Computed values

Crystal  Symmetry  System  Method  Remark  Result
Ni3CoSi8  Pm-3m  As replacing Si, 12.5% As doping  GGA-PBEsol  -  a-axis lattice constant 5.422 Å; average distance from the dopant site to its 4 nearest neighbors 2.397 Å; relative change in volume per atom 3.735 %
Si3C  P-4m2  (001) biaxial strain, ε_∥ = +1.2%  GGA-PBEsol  -  density of states N(E) averaged over approximately E_F ± 0.4 eV 0.141 states/eV per atom
Zr4SrBa3O12  Pm  -  GGA-PBE  -  ΔH_f -3.29 eV/atom
scheelite-type CrYO4  -  -  GGA-PBEsol  -  density of states N(E) averaged over approximately E_F ± 0.4 eV 0.353 states/eV per atom; electron spin polarization in an energy window around E_F 95.48 %; largest local magnetic moment (spin contribution) 0.748 Bohr magnetons
α-Si3N4  P31c  neutral Si vacancy (site 2 of 2), 28-atom cell, N-rich  GGA-PBE  doubtful: the cell, or its vacuum, may be too small for this result  E_f 8.26 eV
In3Al5N8  Pm  neutral N vacancy (site 6 of 8), 32-atom cell  HSE06 hybrid DFT  doubtful: the moment doesn't fit the electron count, so bands are partly filled on this k-mesh  computed largest gap near E_F 2.216 eV; computed energy gap between occupied and unoccupied states 0.000 eV; cell spin magnetic moment 0.750 Bohr magnetons; largest local magnetic moment (spin contribution) 0.023 Bohr magnetons
IrTiSi2  Pmc21  -  PET-OMat-S (machine-learned potential)  without LO-TO splitting  highest-frequency Γ mode without LO–TO splitting 468 cm^-1
In2PSb  P3m1  -  GGA-PBE  -  cell volume per atom 31.3 A^3/atom
diamond (C)  -  (110) facet, film thickness: 18.9 Å, termination: H  vdW-DF2  -  valence band maximum below the vacuum level 3.64 eV
Ge3N4  I-43d  neutral N-site vacancy, Ge-rich limit, 28-atom supercell  GGA-PBEsol  -  E_f 2.45 eV
Ta2BP  R-3m  neutral O interstitial, 28-atom cell, μ_i = μ_i(pure element)  r2SCAN+D3(BJ)  doubtful: it includes the strain energy of another functional's geometry  E_f -0.89 eV
zinc-blende SnC  -  -  r2SCAN meta-GGA  -  computed VBM–CBM gap 0.98 eV
TaC  -  (001) thin film, about 9 Å thick, with zirconium in place of the outermost tantalum  GGA-PBEsol  -  density of states N(E) averaged over approximately E_F ± 0.2 eV 0.244 states/eV per atom
Ag5Au  P-3m1  Pd replacing Ag (site 2 of 3), on 1 of 20 sublattice sites  GGA-PBE  doubtful: it includes the strain energy of another functional's geometry  energy of substitution -0.22 eV
HfO2  P-3m1  neutral Hf self-interstitial, simulation box of 27 atoms  GGA-PBE  doubtful: the moment doesn't fit the electron count, so bands are partly filled on this k-mesh  cell spin magnetic moment 1.193 Bohr magnetons; largest local magnetic moment (spin contribution) 0.093 Bohr magnetons
HfMoCN  P3  W substituting for Mo (6-fold site), 1 in 9  RPBE  doubtful: it includes the strain energy of another functional's geometry  energy of substitution -0.06 eV